We ran PET-OMat-S (machine-learned potential) on Zr4CN3 (110) (P4/mmm) (slab thickness = 11.5 Å) and found that its γ_surf is 1.24 J m-2. When the (11-20) surface of AuSn2Sb (R-3m) (6.3 Å film) is calculated with TM (remark: doubtful: it includes the strain energy of another functional's geometry), the γ_surf is 0.69 J m-2. When GaNiRuMg (110) (F-43m) (slab thickness = 4.2 Å) is calculated with BEEF-vdW (remark: doubtful: it includes the strain energy of another functional's geometry), the γ_surf is 1.40 J m-2. When Cu3Co (010) (C2/m) (slab thickness = 4.9 Å) is calculated with HISS (remark: doubtful: it includes the strain energy of another functional's geometry), the γ_surf is 1.23 J m-2.